{"formula": "a-InGaO (In:Ga = 1:2)", "case": "Ga atom (bonded to 5 O; 2.69 Å from the defect) at interstitial H (charge +1; as a hydroxyl; nearest metals Ga at 2.5 Å, Ga at 2.7 Å, Ga at 2.7 Å, In at 2.7 Å and Ga at 3.3 Å)", "xc": "r2SCAN", "remark": "such values missed their lab check; a learned potential made the glass", "⁷¹Ga quadrupole coupling constant (C_Q) [MHz]": 30.0, "ηQ": 0.48}
{"formula": "a-InGaO (In:Ga = 1:5)", "case": "Ga atom (bonded to 5 O; to 4 O without the defect; 2.35 Å from the defect) at an O vacancy (charge +2; the missing O was bonded to 3 Ga; nearest metals Ga at 1.6 Å, Ga at 2.4 Å, Ga at 3.1 Å, In at 3.3 Å and Ga at 3.6 Å)", "xc": "LAK on r2SCAN geometries", "remark": "such values missed their lab check; a learned potential made the glass; includes a lasting rearrangement of the glass", "⁷¹Ga quadrupole coupling constant (C_Q) [MHz]": -20.8}
{"formula": "amorphous In-Ga-Zn oxide (In:Ga:Zn = 1:4:1)", "case": "Ga atom (bonded to 6 O; 3.98 Å from the defect) at an O vacancy (charge +2; the missing O was bonded to 3 Ga; nearest metals Ga at 2.4 Å, Ga at 2.8 Å, Ga at 2.9 Å, Ga at 3.2 Å and Ga at 3.3 Å)", "xc": "r2SCAN", "remark": "such values missed their lab check; a learned potential made the glass; includes a lasting rearrangement of the glass", "⁷¹Ga quadrupole coupling constant (C_Q) [MHz]": -21.5, "ηQ": 0.10}
{"formula": "a-GaZnO (Ga:Zn = 2:1)", "case": "Ga atom (bonded to 4 O; 3.06 Å from the defect) at interstitial H (charge +1; as a hydroxyl; nearest metals Ga at 2.2 Å, Ga at 2.4 Å, Ga at 2.6 Å, Ga at 3.1 Å and Zn at 3.3 Å)", "xc": "HSE06 on r2SCAN geometries", "remark": "such values missed their lab check; a learned potential made the glass", "⁷¹Ga quadrupole coupling constant (C_Q) [MHz]": -16.1}
{"formula": "a-InGaO (In:Ga = 1:1)", "case": "Ga atom (bonded to 4 O; to 5 O without the defect; 2.03 Å from the defect) at an O vacancy (charge +2; the missing O was bonded to 2 In and 2 Ga; nearest metals Ga at 2.0 Å, Ga at 2.1 Å, In at 2.4 Å, In at 2.5 Å and Ga at 3.2 Å)", "xc": "LAK on r2SCAN geometries", "remark": "such values missed their lab check; a learned potential made the glass", "⁷¹Ga quadrupole coupling constant (C_Q) [MHz]": -19.4}
{"formula": "amorphous In-Ga-Zn oxide (In:Ga:Zn = 3:1:2)", "case": "Ga atom (bonded to 4 O; 3.92 Å from the defect) at an O vacancy (charge 0; the missing O was bonded to 3 In; nearest metals In at 1.9 Å, In at 1.9 Å, In at 2.3 Å, Zn at 3.5 Å and Zn at 3.5 Å)", "xc": "HSE06 on r2SCAN geometries", "remark": "such values missed their lab check; a learned potential made the glass", "⁷¹Ga quadrupole coupling constant (C_Q) [MHz]": 10.2}
{"formula": "a-GaZnO (Ga:Zn = 5:1)", "case": "Ga atom (bonded to 5 O; 3.93 Å from the defect) at an O vacancy (charge 0; the missing O was bonded to 3 Ga; nearest metals Ga at 1.5 Å, Ga at 1.7 Å, Ga at 2.4 Å, Ga at 3.1 Å and Ga at 3.4 Å)", "xc": "HSE06 on r2SCAN geometries", "remark": "such values missed their lab check; a learned potential made the glass", "⁷¹Ga quadrupole coupling constant (C_Q) [MHz]": -28.7}
{"formula": "a-GaZnO (Ga:Zn = 1:1)", "case": "Ga atom (bonded to 4 O; 3.54 Å from the defect) at interstitial H (charge -1; as H on metal; nearest metals Zn at 1.6 Å, Zn at 2.2 Å, Zn at 2.4 Å, Zn at 2.8 Å and Ga at 2.8 Å)", "xc": "LAK on r2SCAN geometries", "remark": "such values missed their lab check; a learned potential made the glass; usually not the lowest form at this charge; includes a lasting rearrangement of the glass", "⁷¹Ga quadrupole coupling constant (C_Q) [MHz]": 25.5}